crystal	space group	case	functional	remark	result
carbon (C)	Fd-3m	Ag_C defect, charge 0, spin 3/2, about Td symmetry, nucleus: C with 3 C at 1.49 Å and 1 Ag at 1.90 Å, 1.9 Å from the atom with the most spin, mean of 4 alike	PBEsol on HSE06 geometries	-	¹³C isotropic hyperfine parameter a_iso 10.3 MHz; ¹³C anisotropic hyperfine parameter b (A∥ = a + 2b) 15.0 MHz; atomic spin population (Voronoi partitioning) 0.373 electrons
4H-silicon carbide	-	(B_C + Sc_Si) complex, 4H polytype, charge -1, spin 1/2, on the hexagonal site of C and the quasi-cubic site of Si, about Cs symmetry, nucleus: C with 4 Si at 1.87 to 1.89 Å, 2.97 Å from the atom with the most spin, mean of 2 alike	r2SCAN on HSE06 geometries	in a test radical the isotropic part was over 25% off the all-electron value	¹³C isotropic hyperfine parameter a_iso 8.36 MHz; ¹³C anisotropic hyperfine parameter b (A∥ = a + 2b) 1.91 MHz